Calculated properties

Cd3Zn2SeTe4 in R3m
functional: HSE06
calculated minimum direct energy gap: 1.337 eV

rhombohedral magnesium metastannate(11-20) in R3c, slab thickness = 5.3 Å
functional: LDA
calculated minimum direct energy gap: 1.393 eV

Ag2SnTe3 in Cmc21, (100) surface, 6.7 Å film
functional: HSE06
calculated minimum direct energy gap: 1.758 eV

monoclinic ZrSn4S10 in C2/m
functional: HSE06+D3(BJ)
calculated minimum direct energy gap: 2.005 eV
direction-averaged hole mass m_h (harmonic mean): 0.677 m0

orthorhombic Rb2PbO3(100) in Pnma, slab thickness = 9.1 Å
functional: HSE06
calculated minimum direct energy gap: 1.747 eV

monoclinic Cu2ZnSiSSe3(010) in Cm, slab thickness = 3.8 Å
functional: HSEsol
calculated minimum direct energy gap: 3.087 eV

W2SeTe3 in Pmc21, sheet, 3 layers
functional: HSE12s
calculated minimum direct energy gap: 0.931 eV

orthorhombic MgB2C2(001) in Pnnm, slab thickness = 6.9 Å
functional: HSE06
calculated minimum direct energy gap: 2.053 eV

rhombohedral SrHfP2(11-20) in R3m, slab thickness = 11.5 Å
functional: HSE06
calculated minimum direct energy gap: 0.618 eV

AuBiTe, (001) film, approximately 10 Å thick, indexed in the ordered unit cell, with In on the outermost Bi sites
functional: HISS
remark: doubtful: the gap is so narrow that the bands may be crossed or inverted
calculated minimum direct energy gap: 0.385 eV

tetragonal BeCu2I4(101) in I-42m, slab thickness = 10.5 Å
functional: SG4
calculated minimum direct energy gap: 2.513 eV

tetragonal MgAg2SiS4(100) in I-42m, slab thickness = 11.0 Å
functional: r2SCAN+D3(BJ)
calculated minimum direct energy gap: 2.178 eV

Rb4BeP2, (11-20) film, ≈9-Å-thick layer, indices in the ordered crystal's lattice basis
functional: HSEsol
calculated minimum direct energy gap: 0.827 eV

laurionite-type BaHOCl(010), slab thickness = 7.1 Å
functional: HSE06
calculated minimum direct energy gap: 5.524 eV

monoclinic BaPbHgO2Br2(010) in Cm, slab thickness = 10.3 Å
functional: PBEsol
calculated minimum direct energy gap: 2.788 eV

tetragonal RuIn3 in P4_2/mnm
functional: HSE06
calculated minimum direct energy gap: 1.113 eV

monoclinic AgZnGaTe3 in Cm
functional: HSE12
calculated minimum direct energy gap: 1.179 eV

monoclinic Cs2TeO2F4(010) in C2/m, slab thickness = 12.5 Å
functional: MS-PBEl
calculated minimum direct energy gap: 3.775 eV

Sn2Ge2S3Se5 in Pm, sheet, 2 layers
functional: LDA
calculated minimum direct energy gap: 0.302 eV

orthorhombic ScAgTe2O8 in Cmmm
functional: HSEsol
calculated minimum direct energy gap: 0.769 eV

orthorhombic RbSr2TaO5 in Immm
functional: HSE03+SOC
calculated minimum direct energy gap: 4.713 eV

SrInAlTe4 in P4/nbm, (100) surface, 12.4 Å film
functional: HSE06
calculated minimum direct energy gap: 2.053 eV

Ba4CaTe5, (11-20) film, about 10 Å thick ({110} on the underlying cubic axes)
functional: HISS
calculated minimum direct energy gap: 2.620 eV

tetragonal Cs2NbSeCl5(100) in I4mm, slab thickness = 7.3 Å
functional: PBEsol
calculated minimum direct energy gap: 1.806 eV

Y3C2 in P-3m1, (11-20) surface, 7.2 Å film
functional: HSE06
calculated minimum direct energy gap: 0.469 eV

monoclinic WMo2Se4Te2 in Cm
functional: N12-SX
calculated minimum direct energy gap: 1.814 eV

rhombohedral Cd4ZnSeTe4(11-20) in R3m, slab thickness = 8.9 Å
functional: HSE06
calculated minimum direct energy gap: 2.196 eV

triclinic LiCN4H2O in P-1
functional: r2SCAN+D4
calculated minimum direct energy gap: 4.822 eV

rhombohedral Sc6TeO12 in R-3
functional: TM
calculated minimum direct energy gap: 4.039 eV

Ca3Ga2O6 in I4/mmm, (101) surface, 11.1 Å film
functional: HSE06
calculated minimum direct energy gap: 3.891 eV

SrGeF6 in Fm-3m, (001) surface, 12.6 Å film
functional: N12
calculated minimum direct energy gap: 6.144 eV

cubic dizirconium carbide(001), slab thickness = 4.7 Å
functional: vdW-DF3-opt1
remark: doubtful: the gap is so narrow that the bands may be crossed or inverted
calculated minimum direct energy gap: 0.102 eV